Computed values

Task: estimate the DFT-PBEsol result for ScTaB₂ (Pmn2₁, orthorhombic) (+1.5% [010] uniaxial strain, lateral dimensions fixed).
Answer: density of states within about 0.2 eV of the Fermi level 0.517 states/eV per atom, energy relative to the unstrained cell 3.058 meV/atom and uniaxial stress, positive in tension 5.577 GPa

Q: What does DFT-PBE give for ZrWMo₂N₄ (P2/m, monoclinic) (biaxial ε_∥ = +1%, (010) plane)?
A: The density of states within about 0.2 eV of the Fermi level is 0.471 states/eV per atom, the energy relative to the unstrained cell is 4.366 meV/atom and the mean in-plane stress, positive in tension is 6.349 GPa.

Q: What does WC give for Co₂GePd₂Si₅ (P4mm, tetragonal)?
A: The density of states within about 0.2 eV of the Fermi level is 0.523 states/eV per atom.

Task: estimate the DFT (LDA) result for MoSi₂C₃ (Imm2, orthorhombic).
Answer: density of states within about 0.2 eV of the Fermi level 0.473 states/eV per atom

Task: estimate the DFT-r2SCAN result for NbAg (Pm3̄m, cubic).
Answer: density of states within about 0.2 eV of the Fermi level 0.717 states/eV per atom, mean Fermi velocity 3.521 10⁵ m/s and energy relative to the Pmma structure 274.6 meV/atom

Q: What does GFN1-xTB (tight binding) give for NbSSe (R3m, rhombohedral) (biaxial ε_∥ = +0.8%, (0001) plane)?
A: The density of states within about 0.2 eV of the Fermi level is 1.464 states/eV per atom, the mean Fermi velocity is 1.153 10⁵ m/s, the energy relative to the unstrained cell is 0.940 meV/atom and the mean in-plane stress, positive in tension is 0.902 GPa.

Q: What does BLYP give for CaY₂CrO₆ (R3̄, rhombohedral) (biaxial ε_∥ = -1%, (0001) plane)?
A: The density of states within about 0.2 eV of the Fermi level is 0.563 states/eV per atom, the spin polarisation near the Fermi level is 100 % and the largest spin moment on one atom is 1.875 μB.

Task: estimate the DFT (LDA) result for HfTiSe4 (P-3m1) (+3% uniaxial strain along [11-20]).
Answer: density of states within about 0.2 eV of the Fermi level 0.222 states/eV per atom

Q: What does DFT (LDA) give for AgInSSe (P3m1) (on the lattice of AuInSSe) (remark: doubtful: the k-mesh, or the interpolation on it, may be too coarse)?
A: The density of states within about 0.2 eV of the Fermi level is 0.278 states/eV per atom.

Q: What does rev-vdW-DF2 give for SnMoSe4 (P-6m2)?
A: The density of states within about 0.2 eV of the Fermi level is 0.328 states/eV per atom.

Q: What does DFT-r2SCAN give for ReB2-type RuB2 (P63/mmc)?
A: The density of states within about 0.2 eV of the Fermi level is 0.317 states/eV per atom and the melting point is 1840 K.
Measurements on RuB2 (Pmmn) find a melting point of 1600 °C, or 1873 K (incongruent (peritectic)).

Task: estimate the DFT-PBEsol result for CuPd₅P₂As₂ (Fmm2, orthorhombic) (biaxial ε_∥ = -1.2%, (010) plane).
Answer: density of states within about 0.2 eV of the Fermi level 0.591 states/eV per atom, energy relative to the unstrained cell 2.193 meV/atom and mean in-plane stress, positive in tension -1.774 GPa

Task: estimate the DFT (LDA) result for Mn2Sb (P4/nmm) (remark: not the ground state).
Answer: density of states within about 0.2 eV of the Fermi level 0.882 states/eV per atom, spin polarisation near the Fermi level -37.92 % and largest spin moment on one atom 3.273 μB
In experiments on Mn2Sb (P4/nmm), the ordered moment is 2.13 μB (Cu2Sb type, for Mn, site M(I)).

Task: estimate the PW91 result for NiPtGeSi (Pmn2₁, orthorhombic).
Answer: density of states within about 0.2 eV of the Fermi level 0.303 states/eV per atom

Task: estimate the LAK result for Hf₄Si₃Ge (P2/m, monoclinic) (at p = 10 GPa).
Answer: density of states within about 0.2 eV of the Fermi level 0.355 states/eV per atom

Q: What does DFT-r2SCAN give for GaAlNSb (Pmm2)?
A: The density of states within about 0.2 eV of the Fermi level is 0.278 states/eV per atom and the mean Fermi velocity is 8.126 10⁵ m/s.

Task: estimate the DFT (LDA) result for Pb₂RuNbO₆ (P4/mmm, tetragonal).
Answer: density of states within about 0.2 eV of the Fermi level 0.386 states/eV per atom, spin polarisation near the Fermi level -19.75 % and largest spin moment on one atom 0.493 μB

Task: estimate the AM05 result for ZrCo₃B₂ (P6/mmm, hexagonal).
Answer: density of states within about 0.2 eV of the Fermi level 0.501 states/eV per atom

Q: What does TPSS give for B20 PtAl (remark: doubtful)?
A: The density of states within about 0.2 eV of the Fermi level is 0.176 states/eV per atom.

Q: What does DFT-PBE give for Ru₂Nb₃N₅ (R3̄m, rhombohedral)?
A: The density of states within about 0.2 eV of the Fermi level is 0.337 states/eV per atom.

Task: estimate the DFT-PBE result for LaLu₃S₄ (Pm3̄m, cubic) (remark: doubtful).
Answer: density of states within about 0.2 eV of the Fermi level 0.460 states/eV per atom

Q: What does DFT-PBE give for NbWSi4 (Amm2)?
A: The density of states within about 0.2 eV of the Fermi level is 0.606 states/eV per atom.

Q: What does DFT-PBE give for NdCoAuSi₃ (P6̄m2, hexagonal) (remark: not the ground state)?
A: The density of states within about 0.2 eV of the Fermi level is 1.119 states/eV per atom, the spin polarisation near the Fermi level is 49.20 % and the largest spin moment on one atom is 3.089 μB.

Task: estimate the PBE+D3(BJ) result for NaAlOSe (Pmm2, orthorhombic) (remark: doubtful).
Answer: density of states within about 0.2 eV of the Fermi level 0.234 states/eV per atom

Task: estimate the DFT-PBE result for B1 zinc monoselenide.
Answer: density of states within about 0.2 eV of the Fermi level 0.271 states/eV per atom and mean Fermi velocity 5.026 10⁵ m/s

Q: What does PW91 give for elemental selenium (C2/m, monoclinic) (at p = 4.5 GPa) (remark: doubtful)?
A: The density of states within about 0.2 eV of the Fermi level is 0.165 states/eV per atom.

Task: estimate the DFT-PBE result for NbAu7 (Im-3m) (on the lattice of FeAu7).
Answer: density of states within about 0.2 eV of the Fermi level 1.374 states/eV per atom

Q: What does DFT-PBEsol give for HfZrN2 (P4/mmm) (on the lattice of HfTiN2)?
A: The density of states within about 0.2 eV of the Fermi level is 0.265 states/eV per atom and the mean Fermi velocity is 11.44 10⁵ m/s.

Q: What does DFT-PBEsol give for CoPt₂NiSi₄ (Pm, monoclinic) (under uniaxial strain of +1% in the [001] direction)?
A: The density of states within about 0.2 eV of the Fermi level is 0.259 states/eV per atom, the energy relative to the unstrained cell is 0.851 meV/atom and the uniaxial stress, positive in tension is 2.078 GPa.

Q: What does LAK give for Ni3Sn2Sb2 (C2/m) (on the lattice of Ni3Sn2Bi2)?
A: The density of states within about 0.2 eV of the Fermi level is 0.427 states/eV per atom.

Task: estimate the MS2 result for SbBN2 (Pmmn).
Answer: density of states within about 0.2 eV of the Fermi level 0.227 states/eV per atom

Q: What does BLYP give for SrMn₂As₂ (P3̄m1, trigonal) (biaxial ε_∥ = -0.8%, (0001) plane) (remark: doubtful)?
A: The density of states within about 0.2 eV of the Fermi level is 0.191 states/eV per atom.